Calculated properties

compound & system & theory & remark & net areal density of Ru atoms added per cycle at 100 °C [atoms/nm²] & net areal density of Ru atoms added per cycle at 200 °C [atoms/nm²] & net areal density of Ru atoms added per cycle at 300 °C [atoms/nm²] & net areal density of Ru atoms added per cycle at 400 °C [atoms/nm²] \\
\hline
Ru thermal ALD on Ru(10$\bar{1}$1) with Ru(chd)(CO)$_3$ as the precursor and H$_2$O as the co-reactant & doses: 10 Pa for 2 s then 100 Pa for 10 s, with 5 s purges, chd: 1,3-cyclohexadiene & a mean-field microkinetic model on optB88-vdW//rev-vdW-DF2 (worse than guessing on published processes) & this model missed its lab check; the precursor already loosens a ligand as it lands; the model has no sink for the precursor's carbon, so any that stays limits growth; unlimited, CVD-like growth from an endless supply of gas, with solid C favoured & 7.8 & 2900 & 110000 & 100000 \\